Computed values

| Crystal | System | Theory | Remark | Result |
|---|---|---|---|---|
| hydroxylated α-cristobalite SiO2(101) (single silanols, 4.9 OH/nm²) | reaction Al-O-H* + TiCl4 → Al-O-TiCl3* + HCl (next cycle's ligand exchange; following O-H* + AlMe3 → O-AlMe2* + CH4 and then O-AlMe2* + H2O → O-AlMe(OH)* + CH4 and then O-AlMe(OH)* + H2O → O-Al(OH)2* + CH4; the grafted Al is bonded to one O and one OH of the surface), 1.63 nm² cell | HSE06-D3(BJ)//r2SCAN+rVV10 | not checked against measurements; the starting surface has a lower form | reactant E_ad (negative for exothermic adsorption) -1.19 eV; E(separated products) − E(separated reactants) -0.68 eV; E(adsorbed products before desorption) − E(separated reactants) -0.87 eV; gaseous product desorption energy 0.19 eV |
| hydroxylated monoclinic ZrO2(-111) with 2.3 terminal OH, 2.3 bridging OH and 2.3 H2O per nm² | reaction O-H* + SiH(NMe2)3 → O-SiH(NMe2)2* + HNMe2 (first ligand exchange), 1.33 nm² cell | ωB97M-V//r2SCAN+rVV10 | not checked against measurements | pre-reaction adsorption energy, negative when bound -0.93 eV; energy of reaction between isolated reactants and isolated products -1.16 eV; E(separated products, best site found) − E(separated reactants) -1.50 eV; energy of reaction from isolated reactants to adsorbed products, before any product desorbs -1.72 eV; product desorption energy 0.55 eV |
| hydroxylated α-Al2O3(0001) surface with 5.1 nm⁻² terminal and 5.1 nm⁻² bridging OH | reaction O-H* + MgCp2 → O-Mg(C5H5)* + CpH (first ligand exchange), 1.37 nm² cell | rev-vdW-DF2//r2SCAN+rVV10 | not checked against measurements; a ligand has slipped in that state; includes a rearrangement of the surface; other bonds change too | reactant E_ad (negative for exothermic adsorption) -1.37 eV |
| β-Si3N4(0001) surface with 6.0 NH2/nm² and 6.0 NH/nm² | reaction N-H* + Cu(hfac)(vtms) → N-Cu(vtms)* + Hhfac (first ligand exchange; vtms = vinyltrimethylsilane), 1.50 nm² cell | rev-vdW-DF2//r2SCAN+rVV10 | not checked against measurements | reactant E_ad (negative for exothermic adsorption) -1.10 eV; E(separated products) − E(separated reactants) 1.23 eV; reaction energy at the best site found, after byproduct desorption and relative to the separated reactants 1.03 eV; E(adsorbed products before desorption) − E(separated reactants) 0.70 eV; gaseous product desorption energy 0.53 eV |
| F-covered Si(111) | reaction H(g) + F* → HF(g) (abstraction by a radical) at a surface Si atom, 1.15 nm² cell | HSE06-D3(BJ)//r2SCAN+rVV10 with a CCSD(T) cluster correction | not checked against measurements | pre-reaction adsorption energy, negative when bound -0.01 eV; energy of reaction between isolated reactants and isolated products -0.30 eV; energy of reaction from isolated reactants to adsorbed products, before any product desorbs -0.51 eV; product desorption energy 0.21 eV |
| otherwise H-covered 4H-SiC(0001) | reaction H(g) + CH3* → CH2* + H2(g) (abstraction by a radical) at a surface Si atom, a neighbouring Si bears H, 0.98 nm² cell | ωB97M-V//r2SCAN+rVV10 | not checked against measurements | pre-reaction adsorption energy, negative when bound 0.04 eV; energy of reaction from isolated reactants to adsorbed products, before any product desorbs -0.09 eV; product desorption energy 0.04 eV |
| amorphous InGaZnO4 with 6.9 × 10¹⁴ OH groups/cm² | reaction O-H* + ZnMe2 → O-ZnMe* + CH4 (first ligand exchange), 1.16 nm² cell | HSE06-D3(BJ)//r2SCAN+rVV10 | not checked against measurements; one patch of a glass that a learned potential made | reactant E_ad (negative for exothermic adsorption) -0.97 eV; E(separated products) − E(separated reactants) -1.24 eV; reaction energy at the best site found, after byproduct desorption and relative to the separated reactants -1.44 eV; E(adsorbed products before desorption) − E(separated reactants) -1.49 eV; gaseous product desorption energy 0.25 eV |
| pristine InAs(110) surface | reaction H2O → OH* + H* (dissociative adsorption), 1.57 nm² cell | HSE06-D3(BJ)//r2SCAN+rVV10 | not checked against measurements | pre-reaction adsorption energy, negative when bound -0.82 eV; ΔE_rxn from the separated reactants to the product 0.30 eV; E_rxn at the most stable site found (product vs. separated reactants) -0.05 eV |